Task: estimate the HSE06 hybrid DFT result for orthorhombic NbTaNaKO6 (Pmmm).
Answer: energy of formation -2.69 eV/atom

Q: What does TM give for tetragonal In3Sc2La (P4/mmm) (remark: doubtful: it includes the strain energy of another functional's geometry)?
A: The energy of formation is -0.51 eV/atom.

Task: estimate the PET-MAD-S 1.6 (machine-learned potential) result for rhombohedral TaZr3Te8 (R-3m) (remark: doubtful: it includes the strain energy of another functional's geometry).
Answer: energy of formation -0.89 eV/atom

Task: estimate the HSE06 hybrid DFT result for trigonal CoIrLaO6 (P312) (remark: doubtful: it includes the strain energy of another functional's geometry).
Answer: energy of formation -1.63 eV/atom

Q: What does DFT-LDA give for rhombohedral ZnCd4SSe4 (R3m) (remark: doubtful: it includes the strain energy of another functional's geometry)?
A: The energy of formation is -0.56 eV/atom.

Task: estimate the r2SCAN+D3(BJ) result for trigonal Bi2STeCl2 (P3m1).
Answer: energy of formation -0.75 eV/atom

Q: What does SCAN give for monoclinic Pb2VTi5O (Cm) (remark: doubtful: it includes the strain energy of another functional's geometry)?
A: The energy of formation is -0.75 eV/atom.

Task: estimate the r2SCAN meta-GGA result for monoclinic AuCsSe3 (C2/c).
Answer: energy of formation -0.58 eV/atom

Task: estimate the HSE06 hybrid DFT result for orthorhombic Au4TiMg (Cmmm) (remark: doubtful: it includes the strain energy of another functional's geometry).
Answer: energy of formation -0.49 eV/atom

Task: estimate the DFT-LDA result for monoclinic Pt2VMoSe8 (P2) (remark: doubtful: it includes the strain energy of another functional's geometry).
Answer: energy of formation -0.43 eV/atom

Q: What does r2SCAN meta-GGA give for Cs2CeI5Br (Cm)?
A: The energy of formation is -1.81 eV/atom.

Q: What does DFT (PBEsol) give for FePd2Cu (I4/mmm)?
A: The energy of formation is -0.09 eV/atom.

Task: estimate the HSE06 hybrid DFT result for orthorhombic Ni4SrP2 (Cmmm) (remark: doubtful: it includes the strain energy of another functional's geometry).
Answer: energy of formation -0.59 eV/atom

Task: estimate the DFT-LDA result for cubic GaAgAuSc (F-43m) (remark: doubtful: it includes the strain energy of another functional's geometry).
Answer: energy of formation -0.51 eV/atom

Task: estimate the r2SCAN meta-GGA result for orthorhombic B5PAs2Sb2 (Imm2).
Answer: energy of formation 0.08 eV/atom

Task: estimate the BEEF-vdW result for LaAuZn2Si (Imm2) (remark: doubtful: it includes the strain energy of another functional's geometry).
Answer: energy of formation -0.51 eV/atom